Computed values

- hcp Na: PBEsol elastic tensor component C33 14.26 GPa, elastic tensor component C44 2.84 GPa, polycrystalline Poisson's ratio ν (Hill average) 0.347, aggregate compressional wave velocity V_P 3.330 km/s, isotropic aggregate V_S 1.614 km/s, Debye temperature from elastic constants 163.1 K [lab value: Debye temperature = 159 K (hcp, calorimetric, low-temperature limit); Na (Im-3m): transverse speed of sound = 1620 m/s (at 12 MHz); Na (bcc, Im-3m): Poisson's ratio = 0.315 (90 K), longitudinal speed of sound = 3310 m/s]
- rhombohedral Cd1 La1 Pd2 (space group No. 166): PET-OMat-S (machine-learned potential) elastic tensor component C44 22.75 GPa, polycrystalline Poisson's ratio ν (Hill average) 0.331, aggregate compressional wave velocity V_P 3.444 km/s, isotropic aggregate V_S 1.732 km/s, Debye temperature from elastic constants 204.8 K
- BiSb3Se2Te4 (space group R3m): HSE06+D3(BJ) (remark: doubtful: it includes the strain energy of another functional's geometry) E_f -0.21 eV/atom
- W2CrSe4Te2 (space group P3m1): HSE12 (remark: not the ground state; doubtful) computed energy band gap 1.38 eV
- CoNi2CuAl4 (space group Pmmm): HSE06 computed energy band gap 0.00 eV
- tetragonal Cr1 N1 Ni2 Pt1 (space group No. 123): HSE06 computed energy band gap 0.00 eV
- cubic C6 K2 Ru1 Ti1 (space group No. 225): OFR2 mean density of states in a window of roughly ±0.2 eV centred on E_F 0.474 states/eV per atom
- trigonal C1 V1 W1 (space group No. 157): r²SCAN+SOC mean density of states in a window of roughly ±0.2 eV centred on E_F 0.507 states/eV per atom